Computed values

crystal  space group  case  functional  remark  result
FeAl2  Fddd  -  PBEsol+DMFT  -  long-time d-shell moment in the paramagnet (maximum over sites) 0.065 μB; maximum equal-time d-shell moment 1.673 μB
NbScSi(100) slab  P4/nmm, #129  3.8 Å thick  PBEsol+DMFT  -  long-time d-shell moment in the paramagnet (maximum over sites) 0.176 μB; maximum equal-time d-shell moment 1.760 μB; quasiparticle mass enhancement factor m*/mb 1.077
B1 chromium nitride  -  -  PBEsol+DMFT  not the ground state  long-time d-shell moment in the paramagnet (maximum over sites) 2.797 μB; maximum equal-time d-shell moment 3.014 μB
O1-nickel dioxide  P-3m1, #164  Ru_{Ni} defect, 1 out of 9  PBEsol+DMFT  -  long-time d-shell moment in the paramagnet (maximum over sites) 1.914 μB; maximum equal-time d-shell moment 2.389 μB
A15 PtV3  -  -  PBEsol+DMFT  -  long-time d-shell moment in the paramagnet (maximum over sites) 0.292 μB; maximum equal-time d-shell moment 1.907 μB
TiFe4Au  F-43m  neutral Ti-on-Au antisite, 24-atom cell  PBEsol+DMFT  -  long-time d-shell moment in the paramagnet (maximum over sites) 1.252 μB; maximum equal-time d-shell moment 2.103 μB
InMnRh2  P4/mmm, #123  Rh_{In}^× defect, 32-atom simulation cell, -1% equibiaxial strain parallel to (001)  PBEsol+DMFT  -  long-time d-shell moment in the paramagnet (maximum over sites) 3.848 μB; maximum equal-time d-shell moment 3.973 μB
iron trigallide  P42/mnm, #136  -  PBEsol+DMFT  -  long-time d-shell moment in the paramagnet (maximum over sites) 0.042 μB; maximum equal-time d-shell moment 1.638 μB
CuO4Zn3  Pm-3m, #221  -  PBEsol+DMFT  -  long-time d-shell moment in the paramagnet (maximum over sites) 0.924 μB; maximum equal-time d-shell moment 0.963 μB
Y2Pt4InAl  -  (10-10) film, about 8 Å thick, with Ni for the outermost Pt  PBEsol+DMFT  -  long-time d-shell moment in the paramagnet (maximum over sites) 0.166 μB; maximum equal-time d-shell moment 0.979 μB; quasiparticle mass enhancement factor m*/mb 1.292
TaMn2Ga  Fm-3m  Ti substituting for Ta, 1 in 8  PBEsol+DMFT  -  long-time d-shell moment in the paramagnet (maximum over sites) 1.515 μB; maximum equal-time d-shell moment 2.451 μB
Al3Nb2Ru(10-10) slab  P63/mmc, #194  4.5 Å thick  PBEsol+DMFT  -  long-time d-shell moment in the paramagnet (maximum over sites) 0.089 μB; maximum equal-time d-shell moment 1.743 μB; quasiparticle mass enhancement factor m*/mb 1.108
wurtzite CdSe  P63mc  Pd substituting for Cd, 1 in 18  PBEsol+DMFT  -  long-time d-shell moment in the paramagnet (maximum over sites) 0.760 μB; maximum equal-time d-shell moment 1.055 μB
Fe5Ga2Si  I4/mmm, #139  Al_{Si} defect, 1 out of 4  PBEsol+DMFT  -  long-time d-shell moment in the paramagnet (maximum over sites) 2.088 μB; maximum equal-time d-shell moment 2.436 μB
W2VSnS8  Imm2  neutral V-on-W antisite, 24-atom cell  PBEsol+DMFT  -  long-time d-shell moment in the paramagnet (maximum over sites) 0.987 μB; maximum equal-time d-shell moment 1.958 μB
delta′-Ti2N  I41/amd  V substituting for Ti, 25% V  PBEsol+DMFT  -  long-time d-shell moment in the paramagnet (maximum over sites) 0.250 μB; maximum equal-time d-shell moment 1.898 μB